Computed values

Within hybrid DFT (HSE06), NaScTi2O6 (space group R3) (fixed NaScPb2O6 cell) is found to have a calculated band gap of 5.04 eV.
Within hybrid DFT (HSE06), TaTi (space group P4/nmm) (+3% biaxial strain parallel to (100)) is found to have a calculated band gap of 0.00 eV.